Computed values

With r²SCAN, we obtain for GeSi₇C₈ (C2, #5) a volume of 10.5 Å³/atom.
With strained cells' levels (r2SCAN, without spin-orbit coupling), we obtain for Mg₅ZnSb₂As₂ (P3m1, #156) (temperature: 300, bands: hse06, carriers: electrons, doping: 19) an electrons' deformation potential of 2.1 eV.
With Boltzmann equation in r2SCAN+rVV10, we obtain for Na₅InSe₄ (Pbca, #61) (temperature: 300) a mean width of the phonons, as a share of their frequency, in r2SCAN with dispersion forces at 300 K of 2.8 % and a share of the lattice thermal conductivity that is tunnelling between modes in r2SCAN with dispersion forces at 300 K of 24 %.
With r2SCAN, with independent particles, we obtain for Li₂AgBi (F4̄3m, #216) a film's extinction coefficient k at 365 nm of 3.38 and a film's refractive index n at 365 nm of 3.84.
Calculations on In2GeSe4 (P63mc) with TASK yield a theoretical band gap of 0.55 eV.
With r²SCAN, we obtain for Cs₂HgPdF₆ (Fm3̄m, #225) a volume of 18.0 Å³/atom.
With r2SCAN, quasi-harmonic to first order, we obtain for anatase hafnia (I4₁/amd, #141) a mean linear thermal expansion at 300 K by r2SCAN of 1.7 10⁻⁶/K, a mean linear thermal expansion from 300 to 1000 K by r2SCAN of 2.7 10⁻⁶/K, a mean Grüneisen parameter at 300 K by r2SCAN of 0.44 and a thermal pressure coefficient at 300 K by r2SCAN of 0.99 MPa/K. As measured, HfO2 (monoclinic, P21/c) has a linear thermal expansion coefficient of 5.8 10⁻⁶/K (ceramic, mean up to the stated temperature).
With DD-RSH-CAM with spin-orbit coupling, we obtain for ZnAl₃ZrN₅ (P6₃mc, #186) a theoretical band gap of 3.47 eV.
Calculations on AcBr₂F (R3m, #160) with vdW-DF-cx yield a density of 5.83 g/cm³ and an energy above competing phases of 11 meV/atom.
With HSE, we obtain for Ba2PrAsS2 (I4/mmm) (remark: 4f levels left out) a theoretical least direct gap of 0.56 eV.
Calculations on Sc₃B₄Se (P6̄m2, #187) with GGA-PBEsol yield a volume of 11.9 Å³/atom.
With r²SCAN, we obtain for Cu₂BeSiSe₄ (I4̄, #82) a volume of 19.7 Å³/atom.